Calculated properties

Ga4CO4 in I-4 | SevenNet-l3i5 (machine-learned potential) | formation enthalpy: -1.29 eV per atom